{"compound": "rhombohedral Zn2MnF6", "space_group": "R3", "method": "r2SCAN+U", "electron effective mass for density of states calculations [m_0]": 0.31, "electron effective density of states (Nc) at 300 K [cm⁻³]": 4.4e+18, "E_CBM(opposite spin) − E_CBM [eV]": 0.33, "hole effective mass [m_0]": 5.4, "m_h* (DOS) [m_0]": 10, "effective density of states in the valence band at 300 K [cm⁻³]": 8e+20}
{"compound": "monoclinic NiCO4", "space_group": "P21", "method": "r2SCAN+U", "electron effective mass for density of states calculations [m_0]": 8.2, "electron effective density of states (Nc) at 300 K [cm⁻³]": 5.9e+20, "gap to the next-higher conduction band in the same spin channel [eV]": 0.00, "E_CBM(opposite spin) − E_CBM [eV]": 1.54, "hole effective mass [m_0]": 11, "m_h* (DOS) [m_0]": 14}
{"compound": "CsAgHgSe2", "space_group": "Cmme", "method": "r2SCAN+rVV10", "electron effective mass for density of states calculations [m_0]": 0.28, "electron effective density of states (Nc) at 300 K [cm⁻³]": 3.7e+18, "ΔE to next CB [eV]": 0.44, "hole effective mass [m_0]": 0.69, "m_h* (DOS) [m_0]": 0.77, "effective density of states in the valence band at 300 K [cm⁻³]": 1.7e+19}
{"compound": "monoclinic Ca3CoO6", "space_group": "C2", "method": "r2SCAN+U", "electron effective mass for density of states calculations [m_0]": 7.5, "electron effective density of states (Nc) at 300 K [cm⁻³]": 5.2e+20, "gap to the next-higher conduction band in the same spin channel [eV]": 0.00, "E_CBM(opposite spin) − E_CBM [eV]": 0.80, "hole effective mass [m_0]": 12, "m_h* (DOS) [m_0]": 6.4}
{"compound": "monoclinic lanthanum cobalt manganite", "space_group": "C2/m", "method": "r2SCAN+U", "electron effective mass for density of states calculations [m_0]": 0.95, "electron effective density of states (Nc) at 300 K [cm⁻³]": 2.3e+19, "gap to the next-higher conduction band in the same spin channel [eV]": 1.32, "E_CBM(opposite spin) − E_CBM [eV]": 0.74, "hole effective mass [m_0]": 0.67, "m_h* (DOS) [m_0]": 0.78}
{"compound": "cubic K4CaU3S12", "space_group": "Im-3m", "method": "r2SCAN+rVV10", "electron effective mass for density of states calculations [m_0]": 6.8, "electron effective density of states (Nc) at 300 K [cm⁻³]": 4.4e+20, "ΔE to next CB [eV]": 0.00, "hole effective mass [m_0]": 0.60, "m_h* (DOS) [m_0]": 3.2, "effective density of states in the valence band at 300 K [cm⁻³]": 1.5e+20}
{"compound": "trigonal K3PaNb2O9", "space_group": "P-3m1", "method": "r²SCAN", "electron effective mass for density of states calculations [m_0]": 2.7, "electron effective density of states (Nc) at 300 K [cm⁻³]": 1.1e+20, "ΔE to next CB [eV]": 0.00, "hole effective mass [m_0]": 2.1, "m_h* (DOS) [m_0]": 8.4, "effective density of states in the valence band at 300 K [cm⁻³]": 6.1e+20}
{"compound": "C5H9BCl3CuNO3", "space_group": "Cc", "method": "r2SCAN+rVV10", "electron effective mass for density of states calculations [m_0]": 19, "electron effective density of states (Nc) at 300 K [cm⁻³]": 2.1e+21, "gap to the next-higher conduction band in the same spin channel [eV]": 0.00, "hole effective mass [m_0]": 3.5, "m_h* (DOS) [m_0]": 5.1, "effective density of states in the valence band at 300 K [cm⁻³]": 2.9e+20}